Calculated properties

With DFT-PBEsol, we obtain for GaAlAsSb (space group Pmm2) (-2.25% uniaxial strain along [100], other dimensions held) (remark: doubtful: the gap is so narrow that the bands may be crossed or inverted) a calculated E_g^dir of 0.231 eV. Calculations on CdAlInTe4 (cadmium aluminum indium telluride) (space group I-4) with LAK yield an average electron effective mass of 0.50 m₀. Calculations on 3R-MoS2 (+2.25% biaxial strain in the (0001) plane, other dimensions held) with PBE+D3(BJ) yield an E_strain of 14.45 meV atom⁻¹ and a direction-averaged in-plane stress σ_ip (positive for tension) of 5.996 GPa. With HSEsol, we obtain for Mo3CrN4 (molybdenum chromium nitride) (space group C2/m) (at 10 GPa) a magnetic moment of 0.00 Bohr magnetons per atom. Calculations on ordered SnS0.75Te0.25 (space group R-3m) with PET-OMAD-S (machine-learned potential) yield a modulus of rigidity (Hill average) of 23.40 GPa, a Hill-averaged Young's modulus of 61.21 GPa, a single-crystal elastic constant C11 of 84.08 GPa, a single-crystal elastic constant C12 of 27.64 GPa, a single-crystal elastic constant C13 of 47.06 GPa and a single-crystal elastic constant C33 of 66.19 GPa. With DFT-PBEsol, we obtain for Fe3CoPtNi intermetallic (space group P4mm) (+1% biaxial strain in the (001) plane, other dimensions held) a magnetic moment of 1.82 Bohr magnetons per atom. With PBE+U, we obtain for Rb4K2Fe2O5 (rubidium potassium iron oxide) (space group C2/m) a volume per atom of 22.5 Å3/atom. Calculations on Sr2TiSnO6 (strontium titanium tin oxide) (space group Fm-3m) (+1% uniaxial strain along [110]) with DFT-PBE (remark: doubtful) yield a hole effective mass (harmonic mean over directions) of 1.116 m₀. With PBE+D3(BJ), we obtain for ordered GaTe0.25Se0.75 (space group P3m1) an average electron effective mass of 0.09 m₀. With DFT-r2SCAN, we obtain for La2MnAlO6 (lanthanum manganese aluminum oxide) (space group P4/mmm) (at 8 GPa) a magnetic moment of 0.40 Bohr magnetons per atom. With DFT-PBE, we obtain for MgSnSi2O7 (space group C2) (+1.12% shear strain between [001] and [010]) an average electron effective mass of 0.45 m₀. Calculations on CaAl2HfO6 (calcium aluminum hafnium oxide) (space group Imm2) (-1.2% uniaxial strain along [100]) with DFT-PBEsol yield a cell parameter a of 5.147 Å, a b-axis lattice constant of 7.415 Å, a lattice parameter c of 5.141 Å, a density of 6.238 g/cm^3, a nearest-neighbor distance averaged over all atoms of 1.932 Å and a shortest Hf nearest-neighbour distance of 2.052 Å. Calculations on ordered ZrTa1.5Nb0.5N3 (space group P-6m2) with DFT-r2SCAN yield a density of electronic states g(E) within roughly 0.4 eV on either side of the Fermi level of 0.281 states/eV per atom. With HSE06@PBE, we obtain for Li8PtO6 (space group R-3) a calculated E_g^dir of 3.968 eV. With PBE+D3(BJ), we obtain for WS2 (tungsten sulfide) (space group P6_3/mmc) (+1.6% biaxial strain in the (0001) plane) a cell parameter a of 3.204 Å, a lattice parameter c of 12.07 Å, a density of 7.674 g/cm^3, a nearest-neighbor distance averaged over all atoms of 2.418 Å, a shortest S nearest-neighbour distance of 2.418 Å and a longest S–X distance (X = first-shell neighbor) of 2.418 Å. As measured, unstrained WS2 (2H, P63/mmc) has a = 3.154 Å. As measured, unstrained WS2 (tungstenite, P63/mmc) has a density of 7.7325 g/cm³ (X-ray). Calculations on MnO7Sb2Zn (space group C2) (+1.6% uniaxial strain along [010]) with HSEsol yield a calculated band gap of 1.62 eV.